Calculations on Pt2WTiSi4 (No. 123) with r2SCAN yield a unit-cell edge length a of 4.134 angstrom and a cell length c of 6.543 angstrom.
With r2SCAN, we obtain for a two-dimensional crystal of SnVSe4 (No. 12) (2 layers) an average DOS within approximately ±0.2 eV of the Fermi level of 0.344 states/eV per atom, a spin polarisation of the electronic states near the Fermi level of 71.30 % and a highest spin moment of any atom of 1.373 Bohr magnetons.
Calculations on a (100) film of CaZnAl (about 9 Å thick (on the ordered crystal's own axes)) with PBEsol yield a theoretical band gap of 0.00 eV.
With TASK, we obtain for P replacing vanadium (P_{V}) in tetragonal zircon VBiO4 (No. 141) (12.5% P) a theoretical largest eigenvalue gap in the neighborhood of the Fermi level of 3.533 eV and a theoretical E_LUMO − E_HOMO of 3.533 eV.
Calculations on the neutral Tl self-interstitial (Tl_{i}) in Tl2ThF6 (No. 189) (27-atom cell) with PBEsol (remark: doubtful: the cell, or its vacuum, may be too small for this result) yield a theoretical largest eigenvalue gap in the neighborhood of the Fermi level of 1.393 eV.
Calculations on Ga3InBP5(11-20) (No. 160) (7.6 Å film) with r2SCAN yield a γ_surf of 0.59 J m-2.
Calculations on the (010) surface of In2F3 (C2/m) (6.5 Å film) with EV93 yield an ionisation energy of 4.64 eV.
Calculations on Pt2ScLaGe2 (No. 164) with r2SCAN yield a volume per atom of 19.9 A^3/atom.
Calculations on a neutral Te vacancy in Pd2NiTe6 (P-31m) (27-atom cell) with r2SCAN yield a mean outward relaxation of the nearest neighbours around the defect of 0.131 angstrom and a maximum host-atom displacement of 0.268 angstrom.
Calculations on a (100)-oriented film of AgPdF4 (about 11 Å thick ({110} on the underlying tetragonal axes), with Cl for the outermost F) with HSE06 yield a theoretical band gap of 0.00 eV.
Calculations on AlAuS2(001) (No. 15) (14.6 Å film) with PBEsol yield an electron affinity of 4.27 eV.
Calculations on FeMnSi (No. 189) with PET-OMat-S (machine-learned potential) yield a volume per atom of 12.1 A^3/atom.
Calculations on a neutral Sb antisite on the Si site (Sb_{Si}) in Ni9Si2Sb (No. 123) (48-atom cell, from the pure elements) with r2SCAN yield a defect formation energy of 1.65 eV.
With sX-LDA, we obtain for Sr2SiF8(001) (No. 12) (13.1 Å film) a theoretical lowest direct bandgap of 7.750 eV.
With HSE06, we obtain for Cl substituting for S in a sheet of Mg2Ga2S2Se3 (12.5% Cl) (remark: doubtful) a cell spin magnetic moment of 0.045 Bohr magnetons and a highest spin moment of any atom of 0.021 Bohr magnetons.
Calculations on SnV2O6 (No. 8) with PBEsol yield a magnetization M of 0.22 μB/atom.